At the r2SCAN+rVV10 level, a surface Cu atom (bonded to 9 Cu, and to N of the adsorbate; 0.2 Å above the adsorbate-free surface's top heavy atom; one of 4 alike) beside the adsorbed product of the step Ti(NMe2)3* → Ti(NMe2)2* + NMe2* (earlier: Ti(NMe2)4 dissociates at its bond to NMe2) on uncovered (111) face of copper (coverage 1.14 per nm²) (remark: the product may have lower forms) shows a shortest Cu–Cu bond of 2.50 Å, a d$_{max}$(Cu–Cu) of 2.68 Å and a Cu–N bond length to the adsorbate of 2.02 Å.